First-principles data

Q: What does HSE06 give for LiKCsSb (P21/m)?
A: The enthalpy of mixing ΔH_mix from the Cmcm end members K2LiSb and Cs2LiSb is -0.083 meV/atom.

Task: estimate the MS-B86bl result for a (101)-oriented surface of InCo2Nb2 (P4/mbm) (8.4 Å film) (remark: doubtful: it includes the strain energy of another functional's geometry).
Answer: surface energy 2.16 J m⁻²

Q: What does rev-vdW-DF2 give for a 2D sheet of Ta2BSe2 (R-3m) (2 layers)?
A: The mean density of states in a window of roughly ±0.2 eV centred on EF is 0.343 states/eV per atom.

Q: What does LDA give for a V_{Se}^0 center (site 2 of 3) in a sheet of MoWSSe3 (36-atom cell) (remark: doubtful)?
A: The EA is 4.72 eV.

Task: estimate the HSE06 result for a neutral Au vacancy in Mg4Sc5Au (P4/mmm) (40-atom cell, from the pure elements) (remark: doubtful: it includes the strain energy of another functional's geometry).
Answer: ΔEf 2.68 eV

Q: What does PBEsol give for a neutral Ru vacancy (site 1 of 2) in Nb5Ru3 (P4/mmm) (32-atom cell)?
A: The mean density of states in a window of roughly ±0.4 eV centred on EF is 1.145 states/eV per atom.

Task: estimate the PBEsol+D3 result for Sn3TeSe8 (R-3m).
Answer: mean density of states in a window of roughly ±0.4 eV centred on EF 0.168 states/eV per atom

Q: What does PBEsol give for a (010)-oriented surface of Sc6Te3SeS2 (C2/m) (5.8 Å film)?
A: The mean density of states in a window of roughly ±0.2 eV centred on EF is 0.637 states/eV per atom.